Simulation summary

Calculations on those unreacted Si-H bonds that were held in place (7 per cell) around the step SiHCl3(g) → SiHCl2* + Cl* (at two bonded surface atoms (bare Si and bare Si)) on H/Si(110) (H-capped everywhere but the reacting site) (1.3 nm² supercell) with finite-field PBEsol (remark: not checked against measurements; each bond is taken as a local mode) yield a total integrated IR intensity of their stretching bands before the step (out-of-plane polarization) of 53 km/mol. With finite-field PBEsol, we obtain for those unreacted O-H bonds that were held in place (6 per cell) around the step O-Hf(NEtMe)(OH)2* + H2O → O-Hf(OH)3* + HNEtMe (earlier: Hf(NEtMe)4 binds at O-H and loses NEtMe as HNEtMe, then H2O replaces the grafted group's NEtMe with OH, releasing HNEtMe (twice)) on α-cristobalite SiO2(101) with 4.9 single silanols per nm² (1.6 nm² cell) (remark: not checked against measurements; each bond is taken as a local mode) a total integrated IR intensity of their stretching bands before the step (out-of-plane polarization) of 606 km/mol.